Within r²SCAN, orthorhombic Ge1 Sc2 Y1 (Pnma) (no spin) is found to have a volume of 24.2 A^3/atom. monoclinic Al1 F3 Mn2 O2 (Pc) was studied in r2SCAN+U, where its volume equals 11.7 A^3/atom. orthorhombic Ga2 O1 Ru1 S2 (Pbcm) was studied in r2SCAN+rVV10, where its volume equals 15.2 A^3/atom. Within r2SCAN+rVV10, monoclinic Ge2 O7 W1 (P21) is found to have a volume of 10.2 A^3/atom. hexagonal Au1 In1 O4 Zn2 (P-6m2) was studied in r²SCAN, where its volume equals 13.2 A^3/atom. V2Pd3 (Immm) was studied in r²SCAN, where its volume equals 14.5 A^3/atom. orthorhombic N4 Ti1 Zr2 (Pca21) (no spin) was studied in r²SCAN, where its volume equals 11.4 A^3/atom. Within r2SCAN+U, triclinic Fe2 Li1 O6 Tc1 (P1) is found to have a volume of 10.2 A^3/atom. Within r²SCAN, orthorhombic Ba1 O5 Ru1 Sn1 (Pbam) is found to have a volume of 14.3 A^3/atom. Within r2SCAN+rVV10, monoclinic F7 La1 Ru1 (P21) is found to have a volume of 15.6 A^3/atom. Within r²SCAN, monoclinic In2 O5 W2 (P21) is found to have a volume of 15.1 A^3/atom. tetragonal Cs4 S4 V1 (P42/nmc) was studied in r2SCAN+rVV10, where its volume equals 35.9 A^3/atom.